First-principles data

1. face-centered cubic rhodium, diffusion of interstitial He, path: the lowest for long-range travel: RPBE E_mig 0.15 eV
2. adsorbed CHC(C)OH on Ir(211): optB88-vdW//rev-vdW-DF2 (remark: the same calculation in rev-vdW-DF2 missed its lab check) formation energy (gas-phase references: CH4, H2O, H2) 2.52 eV
3. Ru(0001) (clean), band of the antisymmetric C-H stretch of CH3 bonded to Si (2 modes per cell) at the reacting site before the step Cl* + SiMe3* → SiMe3Cl (earlier: SiMe3Cl dissociates at its bond to Cl), cell area 1.0 nm²: PBEsol average interatomic distance in the bonds that stretch 1.103 Å
4. wurtzite aluminum nitride, Pb_Al: r2SCAN with HSE06 band edges (remark: spin-orbit coupling matters here, and is left out; the host's gap may be too narrow; this method missed its lab check) E(0/1+) - E_VBM 3.41 eV, E_CBM - E(0/1+) 2.18 eV, E(1-/0) - E_VBM 3.71 eV, E_CBM - E(1-/0) 1.88 eV
5. CH4 adsorbed on hydroxylated wurtzite ZnO(0001) with 5.6 bridging OH per nm², 0.92 intact molecules per nm²: rev-vdW-DF2//r2SCAN+rVV10 (remark: not checked against measurements; the slab has an unscreened polarization field) adsorption energy (negative if bound) -0.14 eV
6. Hf0.5Zr0.5O2/SiO2/Si(001), O atom (bonded to 2 Si at 1.65 to 1.66 Å with an angle of 145°; 1.7 Å from the defect's centre; 0.1 Å into the Si from the Si/SiO2 interface at the channel's upper face) at a Si dangling bond (backed by two Si and one O) (charge 0; spin moment 1 μB; 0.6 Å into the Si from the Si/SiO2 interface at the channel's upper face) in a stack: PBEsol ΔSCF on HSE06 geometries (remark: atoms' shifts narrowly missed their lab check; one small model of the interface; the mean of any spin-split line) defect-induced shift in the O 1s binding energy of the same atom -0.12 eV
7. antipolar orthorhombic (Pbca) HfO2 with Sr on 3.12% of the cation sites and compensating vacancies on 1.56% of the O sites, clamped to the polar phase's (111) plane at -1% biaxial strain, in its own lowest orientation, one quasi-random Hf31SrO63 cell: PBEsol (remark: not checked against measurements) energy relative to the polar orthorhombic Pca2_1 film -19.5 meV per formula unit
8. 4H-silicon carbide (P63mc), Mo_i, best-case growth conditions for incorporation, μ_Mo = -0.3 eV with the elemental standard state as zero: r2SCAN with HSE06 band edges (remark: a lower state may be missing; an unsure finite-size correction; not checked against measurements) defect formation energy of the +4 charge state for E_F at the valence band edge 5.49 eV, defect formation energy of the +3 charge state for E_F at the valence band edge 5.51 eV
9. amorphous SiO2 with 4.1×10¹⁴ OH/cm², tetrakis(dimethylamido)hafnium adsorbed on a full inhibitor layer of bis(dimethylamino)dimethylsilane (bound by SiMe2(NMe2)2 + H* → SiC4H12N* + C2H7N; 2.1 per nm²), less one molecule per cell,, 1.45 nm² supercell: transition-state theory on HSE06-D3(BJ)//r2SCAN+rVV10 (remark: not checked against measurements; one patch of a glass that a learned potential made; the reference layer relaxed to a lower form; the slab has a lower form; with estimated vibrations) Arrhenius parameter E_a of molecular desorption at 250 °C 0.80 eV, log10 of the rate coefficient for molecular desorption in s⁻¹ at 150 °C 9.6, log10 of the rate coefficient for molecular desorption in s⁻¹ at 250 °C 11.4, log10 of the rate coefficient for molecular desorption in s⁻¹ at 350 °C 12.6
10. perovskite-type SrHfO3, (001)-oriented film under +3% biaxial strain, Pnma phase, pseudocubic axes with a ≤ b: LDA (remark: not checked against measurements) lattice parameter a 4.158 Å, lattice constant b 4.158 Å, c lattice parameter 3.965 Å, volume per formula unit 68.55 Å3, ⟨B–X–B⟩ angle (B = octahedral cation, X = bridging anion) 156.9 deg
11. diamond cubic Si (Fd-3m), interstitial F next to interstitial O, charge +1, atom: O with 2 Si at 1.61 to 1.66 Å, part of the defect: PBEsol ΔSCF on r2SCAN geometries (remark: such values missed their lab check; one k-point can split like atoms by about 0.3 eV) ΔE_B(O 1s) relative to O_i (q = 0) 0.76 eV
12. Co/Si-terminated CoSi(100) with B in a subsurface interstitial position, energetically most favourable site 2.15–4.3 Å into the slab, at 1.3 B atoms per square nanometre: RPBE on rescaled rev-vdW-DF2 geometries (remark: the same calculation in rev-vdW-DF2 missed its lab check on pure metals; the clean slab may be magnetic; metastable, as a structure with a displaced host atom lies lower) ΔE_abs for BH3(g) → B(abs) + 3/2 H2(g) (negative if exothermic) 1.33 eV